Calculations on Al$_3$As$_2$InP$_2$ [P3m1] (with the lattice vectors of GaAl$_3$P$_2$As$_2$) with PBEsol (remark: doubtful) yield an ε$_s$ of 11.6. Calculations on Ba2ZrTiO6 [Fm-3m] (+0.8% biaxial strain in the (110) plane) with PBEsol (remark: doubtful) yield an ε$_s$ of 145.8. Calculations on rutile-type ZrO2 [P42/mnm] with r2SCAN yield an ε$_s$ of 34.3. As measured, ZrO2 (phase not stated) has a static permittivity of 25. Calculations on La$_2$O$_7$Si$_2$ [P2$_1$/m] (under biaxial strain of +1.5% in the (001) plane, other dimensions fixed) with r2SCAN yield an ε$_s$ of 11.6.